Simulation summary

When ZnMgBa2N (No. 123) is calculated with DFT-HSE06 (remark: without LO-TO splitting), the top zone-centre optical mode is 578 cm^-1.
We ran PET-MAD-S 1.6 (machine-learned potential) on Zr3Y5N8 (No. 166) (remark: without LO-TO splitting) and found that its top zone-centre optical mode is 571 cm^-1.
We ran DFT-PBEsol on BeMgGe2P4 (No. 82) (remark: without LO-TO splitting) and found that its top zone-centre optical mode is 533 cm^-1.
We ran DFT-PBEsol on HgZnSSe (No. 156) (biaxial ε_∥ = -3%, (10-10) plane) (remark: without LO-TO splitting) and found that its top zone-centre optical mode is 312 cm^-1.